Calculated properties

We ran DFT (r2SCAN) on monoclinic HfSiGe2O8 (C2/m) and found that its D_calc is 6.888 g/cc, its ⟨d_NN⟩ is 1.844 Å, its cell length a is 8.779 Å, its cell length b is 5.895 Å, its c-axis length is 4.472 Å and its lattice parameter β (conventional cell) is 91.65 degrees.
We ran r2SCANh on rhombohedral K2CdSnI6 (R3) (ε_biax = -2% in the (0001) plane) and found that its calculated electronic band gap is 2.0 eV.